compound & system & functional & remark & result \\
\hline
amorphous SiO2 with 4.1 OH per nm² & reaction CoCp(CO)2 → Co(C5H5)(CO)* + CO (CoCp(CO)2 = dicarbonyl(cyclopentadienyl)cobalt) at a full inhibitor layer of bis(dimethylamino)dimethylsilane (bound by SiMe2(NMe2)2 + H* → SiC4H12N* + C2H7N; 2.1 per nm²), less one molecule per cell,, 1.45 nm² cell, gas at 10 Pa & transition-state theory on rev-vdW-DF2//r2SCAN+rVV10 & not checked against measurements; one patch of a glass that a learned potential made; the reference layer relaxed to a lower form; the slab has a lower form; with estimated vibrations & log10[k(250 °C)/s⁻¹] for the adsorbed precursor state reacting -7.9 \\
amorphous Si3N4 with 4.3 NH2 and 4.3 NH per nm², carrying the product of N-H* + MoO2(acac)2 → N-MoO2(acac)* + Hacac & reaction MoO2(acac)* + H2 → MoHO(OH)(acac)*, 2.33 nm² cell, gas at 10 Pa & transition-state theory on optB88-vdW//r2SCAN+rVV10 & not checked against measurements; its edge-sharing tetrahedra may be unusually reactive; one patch of a glass that a learned potential made; the precursor's own reaction is doubtful; the reference surface relaxed to a lower form; the slab has a lower form; with estimated vibrations & log10[k(250 °C)/s⁻¹] for the adsorbed precursor state reacting -4.5 \\
amorphous Ta$_{2}$O$_{5}$ at an OH density of 4.7 per nm² with adsorbed Mo(cht)(CO)$_{2}$*, formed by loss of CO from Mo(cht)(CO)$_{3}$ & reaction Mo(cht)(CO)2* + H2 → Mo(cht)(CO)(H2)* + CO, 1.27 nm² cell, gas at 10 Pa & transition-state theory on HSE06-D3(BJ)//r2SCAN+rVV10 & not checked against measurements; one patch of a glass that a learned potential made; the ligand could probably leave far faster unaided; the slab has a lower form; with estimated vibrations & log10[k(250 °C)/s⁻¹] for the adsorbed precursor state reacting -1.9 \\
a-HfO$_{2}$ (6.7 OH/nm²) & reaction O-H* + HfCp(OMe)3 → O-Hf(OMe)3* + CpH (HfCp(OMe)3 = (cyclopentadienyl)trimethoxohafnium) at a full inhibitor layer of aniline (bound by aniline + OH* → C6H6N* + H2O; 4.2 per nm²), 1.19 nm² cell, gas at 10 Pa & transition-state theory on rev-vdW-DF2//r2SCAN+rVV10 & not checked against measurements; from a constrained structure, not a true saddle; one patch of a glass that a learned potential made; with estimated vibrations & log10[k(250 °C)/s⁻¹] for the adsorbed precursor state reacting -27.8 \\
bare Ru(0001) & reaction [C8H18O3P]* + Ru(tmm)(CO)3 → [C8H18O3P]Ru(tmm)(CO)2* + CO (Ru(tmm)(CO)3 = tricarbonyl(trimethylenemethane)ruthenium) at a full inhibitor layer of octylphosphonic acid (bound by OctPO3H2 → PC8H18O3* + ½ H2; 5.7 per nm²), less one molecule per cell,, 1.57 nm² cell, gas at 10 Pa & transition-state theory on rev-vdW-DF2//r2SCAN+rVV10 & not checked against measurements; from a constrained structure, not a true saddle; the reference layer relaxed to a lower form; with estimated vibrations & log10[k(250 °C)/s⁻¹] for the adsorbed precursor state reacting -34.2 \\
clean Cu(111) & reaction HfCp(NMe2)3 → Hf(C5H5)(NMe2)2* + NMe2* (HfCp(NMe2)3 = (cyclopentadienyl)tris(dimethylamido)hafnium) at a full inhibitor layer of thiophene (bound by thiophene → C4H3S* + ½ H2; 4.7 per nm²), less one molecule per cell,, 1.48 nm² cell, gas at 10 Pa & transition-state theory on optB88-vdW//r2SCAN+rVV10 & not checked against measurements; a surface atom is drawn up, over an unknown barrier; an unconfirmed saddle; the inhibitors move aside, over an unknown barrier; with estimated vibrations & log10[k(250 °C)/s⁻¹] for the adsorbed precursor state reacting -8.8 \\
bare cubic TaN(100), distorted & reaction Ru(chd)(CO)3 → Ru(chd)(CO)2* + CO* (Ru(chd)(CO)3 = tricarbonyl(1,3-cyclohexadiene)ruthenium), 1.54 nm² cell, gas at 10 Pa & transition-state theory on optB88-vdW//r2SCAN+rVV10 & r2SCAN+rVV10 missed its lab check on sticking probabilities; a structure isn't fully relaxed; its electronic state is in doubt; the ideal slab's distortion is peculiar to this cell; the saddle may be that of another motion & log10[k(250 °C)/s⁻¹] for the adsorbed precursor state reacting 6.9 \\
clean W(110) & reaction [C2H3O2]* + WF6 → F* + [C2H3O2]WF5* at a full inhibitor layer of acetic acid (bound by AcOH → C2H3O2* + ½ H2; 7.4 per nm²), 1.48 nm² cell, gas at 10 Pa & transition-state theory on rev-vdW-DF2//r2SCAN+rVV10 & not checked against measurements; a higher saddle may lie on the way; its electronic state is in doubt; the adsorbed precursor is ionized, so this holds only at about one per cell; with estimated vibrations & log10[k(400 °C)/s⁻¹] for the adsorbed precursor state reacting -14.9 \\
a-Al$_{2}$O$_{3}$ (7.2 OH/nm²) & reaction O-[C3H9Si]* + InCp → O-In* + [C3H9Si]C5H5 (InCp = (cyclopentadienyl)indium) at a full inhibitor layer of (dimethylamino)trimethylsilane (bound by SiMe3(NMe2) + H* → SiC3H9* + C2H7N; 2.7 per nm²), less one molecule per cell,, 1.11 nm² cell, gas at 10 Pa & transition-state theory on HSE06-D3(BJ)//r2SCAN+rVV10 & not checked against measurements; one patch of a glass that a learned potential made; the slab has a lower form; with estimated vibrations & log10[k(250 °C)/s⁻¹] for the adsorbed precursor state reacting -10.8 \\
amorphous MoO$_{3}$ with 4.1 × 10¹⁴ OH/cm² (model of Mo native oxide) & reaction Ru(EtCp)2 → C14H17Ru* + H* (by C-H scission; Ru(EtCp)2 = bis(ethylcyclopentadienyl)ruthenium) at a full inhibitor layer of aniline (bound by aniline + OH* → C6H6N* + H2O; 2.7 per nm²), less one molecule per cell,, 1.46 nm² cell, gas at 10 Pa & transition-state theory on rev-vdW-DF2//r2SCAN+rVV10 & not checked against measurements; from a constrained structure, not a true saddle; its electronic state is in doubt; one patch of a glass that a learned potential made; with estimated vibrations & log10[k(250 °C)/s⁻¹] for the adsorbed precursor state reacting 1.7 \\
w-CoO(0001) with a bridging OH density of 5.7 × 10¹⁴ cm⁻² (Co native oxide model) & reaction MoO2Cl2 → MoO2Cl* + Cl* at a full inhibitor layer of 3-hexyne (bound by hexyne + H* → C6H11*; 2.8 per nm²), 1.40 nm² cell, gas at 10 Pa & transition-state theory on HSE06-D3(BJ)//r2SCAN+rVV10 & not checked against measurements; from a constrained structure, not a true saddle; the top may be a constrained point on the way into the layer; with estimated vibrations & log10[k(400 °C)/s⁻¹] for the adsorbed precursor state reacting 3.1 \\
Si0.5Ge0.5(100)-(2×1), with one H on each dimer atom & reaction Si-H* + GeCl4 → Si-Cl* + GeHCl3, 1.22 nm² cell, gas at 10 Pa & transition-state theory on HSE06-D3(BJ)//r2SCAN+rVV10 & r2SCAN+rVV10 missed its lab check on sticking probabilities; one random arrangement of the alloy; with estimated vibrations & log10[k(250 °C)/s⁻¹] for the adsorbed precursor state reacting -0.1 \\